Calculated properties

We ran r²SCAN on rhombohedral SiBO3F (space group R3, no. 146) and found that its volume is 28.2 Å³/atom.

When monoclinic VFe2NiO6 (space group C2, no. 5) is calculated with r²SCAN, the max. atomic moment is 3.71 μB.

We ran r²SCAN+U on tetragonal RuCrSr2O6 (space group I4/m, no. 87) and found that its volume is 11.8 Å³/atom.

When ZrTi (space group P6/mmm) is calculated with r²SCAN, the ΔHf is 0.05 eV per atom.

When BaSi5PN9 (space group Pmn21) is calculated with r²SCAN, the density ρ is 3.81 g cm⁻³, the energy relative to competing phases is 53 meV/atom and the cohesive energy of the solid is 5.70 eV per atom.

When hexagonal Co3Th2Li (space group P6_3/mmc, no. 194) is calculated with r²SCAN, the ΔHf is 0.09 eV per atom.

We ran r²SCAN on tetragonal GdSr2NaTe4 (space group I4/mmm, no. 139) and found that its calculated energy band gap is 1.68 eV.

When NaCoO2 (space group Fd-3m) is calculated with HSE06, the calculated energy band gap is 4.18 eV.

When MnAlO3 (space group Pna21) is calculated with r²SCAN, the density ρ is 4.36 g cm⁻³, the energy relative to competing phases is 52 meV/atom and the cohesive energy of the solid is 5.71 eV per atom.

When CuFeS2 (space group P41212) is calculated with r²SCAN, the net spin moment is 0.00 μB per atom.

We ran PBE on orthorhombic Ni2Y5Te2 (space group Cmcm, no. 63) and found that its ΔHf is -0.83 eV per atom.

When hexagonal Ir6CeB5 (space group P-6, no. 174) is calculated with r²SCAN, the ΔHf is -0.26 eV per atom.

When monoclinic FeMnP2O7 (space group Pc, no. 7) is calculated with r²SCAN+U, the ΔHf is -2.27 eV per atom.

When hexagonal Co3CeB2 (space group P6/mmm, no. 191) is calculated with PBE, the density ρ is 8.48 g cm⁻³, the energy relative to competing phases is -31 meV/atom, the cohesive energy of the solid is 5.81 eV per atom and the Fermi-level density of states is 0.48 per eV per atom.

We ran HSE06 on orthorhombic NOI (nitrosyl iodide) (space group Pnma, no. 62) and found that its calculated direct band gap is 2.02 eV.

We ran r²SCAN on monoclinic Cu2LiF6 (space group C2, no. 5) and found that its ΔHf is -2.08 eV per atom.